When Ni on Si's site in 4H-SiC (P63mc) (in its lowest form at each charge) is calculated with DD-r²SCAN (remark: not checked against measurements), the lowest eigenvalue of the elastic dipole tensor in charge state 0 (positive for lattice expansion) is -2.4 eV, the second-largest principal component of the elastic dipole tensor for charge state 0 (positive if the defect expands the lattice) is 5.0 eV and the maximum eigenvalue of the elastic dipole tensor P$_{ij}$ for q = 0 (positive = expansive) is 5.7 eV.